{"compound": "Lu2TaNbO8", "space_group": "I-4", "method": "N12", "mh* (harmonic average over directions) [m₀]": 2.099}
{"compound": "hexagonal Sc5C3N", "space_group": "P6_3mc", "method": "r²SCAN", "mass density [g/cm³]": 3.258, "avg. NN distance rNN [Å]": 2.137, "cell parameter a [Å]": 3.740, "unit-cell edge length c [Å]": 23.13, "avg. 1NN shell distance (Sc site) [Å]": 2.172}